Simulation summary

## CdPd7 (Fm-3m), (110) in-plane biaxial strain of -2.4%
PBEsol results
volume: 14.7 Å³ per atom

## β-SrGeP2O8, (001) plane strained biaxially by +2.4%, remaining dimensions unchanged
HSE06+BSE results
binding energy of the lowest direct exciton: 1.237 eV
reflectance at 589 nm: 7.471 %
refractive index at 589 nm: 1.752